MgBeSi₂N₄(210) surface in Pc
functional: r2SCAN
γ_surf: 2.2 J m-2

Cs₂RbTeF(001) surface in Imma
functional: r2SCAN
γ_surf: 0.2 J m-2

Li₃Ti₈N₁₂(203) surface in Cmmm
functional: r2SCAN
γ_surf: 1.2 J m-2

BaCuGa in C2/m, (10-1) surface
functional: r2SCAN
γ_surf: 0.6 J m-2

LaYB₂O₆(100) surface in P1̄, differently terminated
functional: r2SCAN
γ_surf: 1.1 J m-2

ZrNbC₂(101̄2) surface in P6₃/mmc
functional: r2SCAN
γ_surf: 2.4 J m-2

Ti₂Re(112̄0) surface in P3̄m1
functional: r2SCAN
γ_surf: 2.5 J m-2

Ge₅Nb₁₂SiTe₂₄(100) surface in P1̄
functional: r²SCAN+rVV10
γ_surf: 0.2 J m-2